Simulation summary

We ran r2SCAN on Ti4CN3 [R-3m] and found that its magnetization M is 0.00 μB per atom.
When Sc2TeS [R3m] is calculated with r2SCAN, the G-modulus is 55 GPa and the E-modulus is 137 GPa.
We ran a calculation of effective masses (r2SCAN on HSE06's structure, without spin-orbit coupling) on cubic MgLu2S4 [Fd-3m, No. 227] and found that its separation ΔE between the top valence band and the next lower band at the hole band edge is 0.00 eV.
When tetragonal SnHgNa2S4 [I-4, No. 82] is calculated with HSE06, the heat of formation is -0.77 eV per atom.